Computed values

Within r2SCAN shifted to the HSE06 gap, Na6(SO4)2ClF (space group Fm-3m) is found to have a photon energy at which the direct absorption coefficient reaches 10 μm⁻¹ of 8.65 eV, an α<sub>dir</sub>(589 nm) of 0.00 per μm and a η<sub>max</sub> of an ideal 0.5 μm thick solar cell (direct transitions only) of 0.0 %.
Within r2SCAN shifted to the HSE06 gap, silica (space group P2<sub>1</sub>3) is found to have a photon energy at which the direct absorption coefficient reaches 10 μm⁻¹ of 9.54 eV, an α<sub>dir</sub>(589 nm) of 0.00 per μm and a η<sub>max</sub> of an ideal 0.5 μm thick solar cell (direct transitions only) of 0.0 %.
Within r2SCAN+rVV10 shifted to the HSE06 gap, NaLi3TiSe4 (space group P-43m) is found to have a photon energy at which the direct absorption coefficient reaches 10 μm⁻¹ of 3.65 eV, an α<sub>dir</sub>(589 nm) of 0.00 per μm and a η<sub>max</sub> of an ideal 0.5 μm thick solar cell (direct transitions only) of 1.1 %.
Be<sub>3</sub>Cd<sub>4</sub>Si<sub>3</sub>O<sub>12</sub>S (space group P-43n) was studied in r2SCAN shifted to the HSE06 gap, where its photon energy at which the direct absorption coefficient reaches 10 μm⁻¹ equals 5.32 eV, its α<sub>dir</sub>(589 nm) equals 0.00 per μm and its η<sub>max</sub> of an ideal 0.5 μm thick solar cell (direct transitions only) equals 0.0 %.
Within r2SCAN shifted to the HSE06 gap, Li<sub>6</sub>GeBr<sub>8</sub> (space group Fm-3m) is found to have a photon energy at which the direct absorption coefficient reaches 10 μm⁻¹ of 4.29 eV, an α<sub>dir</sub>(589 nm) of 0.00 per μm and a η<sub>max</sub> of an ideal 0.5 μm thick solar cell (direct transitions only) of 0.0 %.
Within r2SCAN shifted to the HSE06 gap + spin-orbit coupling, Ba2CdUO6 (space group Fm-3m) is found to have a photon energy at which the direct absorption coefficient reaches 10 μm⁻¹ of 5.49 eV, an α<sub>dir</sub>(589 nm) of 0.00 per μm and a η<sub>max</sub> of an ideal 0.5 μm thick solar cell (direct transitions only) of 0.3 %.
Within r2SCAN+U shifted to the HSE06 gap, MoAlF<sub>6</sub> (space group Fm-3m) is found to have a photon energy at which the direct absorption coefficient reaches 10 μm⁻¹ of 8.08 eV, an α<sub>dir</sub>(589 nm) of 0.00 per μm and a η<sub>max</sub> of an ideal 0.5 μm thick solar cell (direct transitions only) of 0.0 %.
Mg3NF3 (space group Pm-3m) was studied in r2SCAN shifted to the HSE06 gap, where its photon energy at which the direct absorption coefficient reaches 10 μm⁻¹ equals 6.36 eV, its α<sub>dir</sub>(589 nm) equals 0.00 per μm and its η<sub>max</sub> of an ideal 0.5 μm thick solar cell (direct transitions only) equals 0.0 %.
Within r2SCAN shifted to the HSE06 gap, CeSrF<sub>6</sub> (space group Fm-3m) is found to have a photon energy at which the direct absorption coefficient reaches 10 μm⁻¹ of 5.88 eV, an α<sub>dir</sub>(589 nm) of 0.00 per μm and a η<sub>max</sub> of an ideal 0.5 μm thick solar cell (direct transitions only) of 0.0 %.
FeLi<sub>6</sub>F<sub>8</sub> (space group Immm) was studied in r2SCAN+U shifted to the HSE06 gap, where its photon energy at which the direct absorption coefficient reaches 10 μm⁻¹ equals 8.95 eV, its α<sub>dir</sub>(589 nm) equals 0.00 per μm and its η<sub>max</sub> of an ideal 0.5 μm thick solar cell (direct transitions only) equals 0.0 %.
NiTi<sub>3</sub>V<sub>2</sub>P<sub>6</sub>O<sub>24</sub> (space group R3) was studied in r2SCAN+U shifted to the HSE06 gap, where its photon energy at which the direct absorption coefficient reaches 10 μm⁻¹ equals 1.97 eV and its η<sub>max</sub> of an ideal 0.5 μm thick solar cell (direct transitions only) equals 20.1 %.
Within r2SCAN shifted to the HSE06 gap + spin-orbit coupling, cubic lead zirconate is found to have a photon energy at which the direct absorption coefficient reaches 10 μm⁻¹ of 3.68 eV, an α<sub>dir</sub>(589 nm) of 0.00 per μm and a η<sub>max</sub> of an ideal 0.5 μm thick solar cell (direct transitions only) of 3.5 %.